Task: estimate the r2SCAN meta-GGA result for Ca(Mg) (site 1 of 2) in rhombohedral Mg2WMoO6 [R3] (1 of 8 replaced).
Answer: electron spin polarization in an energy window around E_F -92.92 %, net spin magnetic moment per cell 8 μ_B and largest atomic spin magnetic moment 1.772 μ_B

Task: estimate the DFT (PBEsol) result for a monoclinic Y4CoAg(100) slab [C2/c] (t_film = 4.1 Å).
Answer: calculated VBM–CBM gap 0.00 eV

Task: estimate the optPBE-vdW result for a neutral Ta vacancy in TaNbC [P3m1] (27-atom cell, from the pure elements) (remark: doubtful: it includes the strain energy of another functional's geometry).
Answer: defect formation energy 4.74 eV

Task: estimate the HSE06 hybrid DFT result for Sr(Ca) in tetragonal Ca2Pd3Al4Ge [P-4m2] (1 of 8 replaced).
Answer: density of states N(E) averaged over approximately E_F ± 0.4 eV 0.385 states/eV per atom

Task: estimate the PBEsol+SOC result for the (001) surface of GdS2 [P21/c] (3.9 Å film).
Answer: net magnetization 2.32 Bohr magnetons per atom

Q: What does MACE-MPA-0 (machine-learned potential) give for neutral Va(Co) in C15 ScCo2 (24-site supercell, μ_Sc at the Sc-rich limit)?
A: The defect formation energy is 1.47 eV.

Q: What does rVV10 give for a sheet of In4S2Se3Te [Pm] (1 layer)?
A: The E_f is -0.40 eV/atom.

Q: What does HSE06 hybrid DFT give for a tetragonal Zn3SSe2(100) slab [I-4m2] (t_film = 3.9 Å)?
A: The EA is 2.95 eV.